First-principles data

[PET-OMat-S+D3(BJ) (machine-learned potential)] Zn₃MgO₄ (space group P3m1), +2% equibiaxial strain in (0001), other strain components zero: energy relative to the unstrained cell = 8.596 meV/atom, mean in-plane stress, positive in tension = 5.541 GPa
[DFT (r2SCAN)] HgMgSe₂ (space group R3m) (remark: without LO-TO splitting): highest zone-center phonon = 271 cm-1
[rSCAN] Ga3Al2N5 (space group Imm2) (remark: doubtful): hole mass (harmonic mean over directions) = 0.535 m_e
[HSE06@PBE] AlGaN₂ (space group P3m1), P3m1 ordering, 17% unlike pairs: computed band gap = 3.70 eV
[WC] MnHgSSe (space group P3m1), keeping the HgZnSSe lattice (remark: doubtful): density of states within about 0.2 eV of the Fermi level = 0.036 states/eV per atom, spin polarisation near the Fermi level = 32.44 %
[MACE-MPA-0 (machine-learned potential)] HfLa₂BaO₆ (space group R32), P = 6 GPa: volume = 16.7 Å³/atom
[PBE+D3(BJ)] HgPbO₂ (space group Pmma): density = 11.26 g/cm³, mean distance to the nearest neighbour = 2.360 Å, lattice constant a = 4.873 Å, lattice constant b = 5.000 Å
[SCAN] W (space group Im3̄m): density of states within about 0.2 eV of the Fermi level = 0.408 states/eV per atom, mean Fermi velocity = 9.035 10⁵ m/s, shear modulus (Hill average) = 156.2 GPa, Young's modulus (Hill average) = 406.5 GPa, elastic constant C11 = 590.5 GPa, elastic constant C12 = 216.6 GPa [measured: shear modulus = 161 GPa (bcc), Young's modulus = 390 GPa (fibre, tensile), C11 = 501 GPa (cubic, single crystal, 293 K), C12 = 203 GPa (cubic, single crystal, 298 K)]
[DFT (PBE)] cubic perovskite CsCaF3 (space group Pm-3m) (remark: without LO-TO splitting): highest zone-center phonon = 326 cm-1
[GFN1-xTB (tight binding)] Nb₂ZrSnS₈ (space group P3m1) (remark: doubtful: it relaxed to a cell whose proportions differ from the given one's by over 8%): volume = 17.7 Å³/atom
[DFT (PBE)] MoWS₄, ultrathin sheet: computed band gap = 1.70 eV
[r2SCAN+rVV10] pyrite-type PdSe₂, +4.5% equibiaxial strain in (001), other strain components zero: density of states within about 0.4 eV of the Fermi level = 0.588 states/eV per atom